near-interface oxygen vacancy in a-SiO2/a-InGaZnO4, structural model 2, 3.4 Å into the amorphous InGaZnO4 from interface 2, total charge +2, reaction: H in the O vacancy + H on a nearby anion → the vacancy + H2
functional: r2SCAN + transition-state theory with a kT/h prefactor
remark: one path at one site in one model; not checked against measurements
log10(kf/s⁻¹) with zero-point energy correction at 125 °C: -5.8
log10(kf/s⁻¹) with zero-point energy correction at 400 °C: 2.1

Si dangling-bond defect (nearest neighbors: two O, one Si) near the Si0.75Ge0.25(110)/SiO2 interface with the Si0.75Ge0.25 epitaxially strained to Si, 1.4 Å into the amorphous SiO2 from interface 1, total charge 0, reaction: Si• + H2 → Si-H + H
functional: HSE06 + transition-state theory with a kT/h prefactor
remark: one path at one site in one model; the released atom ends up bonded, not free; this method missed its lab check
log10(kf/s⁻¹) with zero-point energy correction at 125 °C: 3.4
log10(kf/s⁻¹) with zero-point energy correction at 400 °C: 7.5
base-10 logarithm of the reverse rate constant (s⁻¹) including zero-point energy at 125 °C: 3.3
base-10 logarithm of the reverse rate constant (s⁻¹) including zero-point energy at 400 °C: 7.5

a Si dangling bond (backed by two N and one O) near the interface of Si4O5N2 on Si(001), 1.9 Å into the amorphous Si4O5N2 from interface 1, total charge 0, reaction: Si-H → bare Si + H on a nearby anion
functional: r2SCAN + transition-state theory with a kT/h prefactor
remark: one path at one site in one model; not checked against measurements
log10(kf/s⁻¹) with zero-point energy correction at 125 °C: -28.9
log10(kf/s⁻¹) with zero-point energy correction at 400 °C: -11.6
base-10 logarithm of the reverse rate constant (s⁻¹) including zero-point energy at 125 °C: 8.1
base-10 logarithm of the reverse rate constant (s⁻¹) including zero-point energy at 400 °C: 10.3

a C dangling bond (backed by three Si) near the interface of SiO2 on the polar faces of 4H-SiC, 0.8 Å into the 4H-SiC from interface 2, the C face, (000-1), of 4H-SiC against SiO2, total charge 0, reaction: C-H + H2O → C-OH + H2
functional: RPBE + transition-state theory with a kT/h prefactor
remark: one path at one site in one model; the reactants have a lower arrangement; not checked against measurements
log10(kf/s⁻¹) with zero-point energy correction at 125 °C: -59.8
log10(kf/s⁻¹) with zero-point energy correction at 400 °C: -29.9

O dangling bond (backed by one Si) near the interface of SiO2 on Si(001), 3.8 Å into the amorphous SiO2 from interface 1, total charge 0, reaction: O-H + H′2 → O-H′ + HH′
functional: r2SCAN+rVV10 + transition-state theory with a kT/h prefactor
remark: one path at one site in one model; the reactants have a lower arrangement; the same calculation in HSE06 missed its lab check
log10(kf/s⁻¹) with zero-point energy correction at 125 °C: -20.8
log10(kf/s⁻¹) with zero-point energy correction at 400 °C: -6.8

oxygen vacancy (V_O) close to the interface between amorphous HfO2 and amorphous InGaZn4O7, 2.9 Å into the amorphous InGaZn4O7 from interface 2, total charge 0, reaction: the O vacancy + H2 → 2 H on its cations
functional: HSE06 + transition-state theory with a kT/h prefactor
remark: one path at one site in one model; the reactants have a lower arrangement; not checked against measurements
log10(kf/s⁻¹) with zero-point energy correction at 125 °C: 8.0
log10(kf/s⁻¹) with zero-point energy correction at 400 °C: 10.3

interface-adjacent O vacancy in the Al2O3/In0.5Ga0.5As(001) heterostructure with a cation-terminated In0.5Ga0.5As surface, 0.1 Å into the In0.5Ga0.5As from interface 1, the upper cation-terminated (001) face of In0.5Ga0.5As against Al2O3, total charge +2, reaction: H in the O vacancy + H on a nearby anion → the vacancy + H2
functional: HISS + transition-state theory with a kT/h prefactor
remark: one path at one site in one model; not checked against measurements
log10(kf/s⁻¹) with zero-point energy correction at 125 °C: -7.1
log10(kf/s⁻¹) with zero-point energy correction at 400 °C: 1.3

Si dangling bond (backed by two O and one Ge) near the interface of SiO2 on Ge(001), 1.1 Å into the amorphous SiO2 from interface 2, total charge 0, reaction: Si-H → bare Si + H in a nearby bond
functional: RPBE + transition-state theory with a kT/h prefactor
remark: one path at one site in one model; a route with other bond changes is lower; the same calculation in HSE06 missed its lab check
log10(kf/s⁻¹) with zero-point energy correction at 125 °C: -24.9
log10(kf/s⁻¹) with zero-point energy correction at 400 °C: -9.2
base-10 logarithm of the reverse rate constant (s⁻¹) including zero-point energy at 125 °C: 1.9
base-10 logarithm of the reverse rate constant (s⁻¹) including zero-point energy at 400 °C: 6.7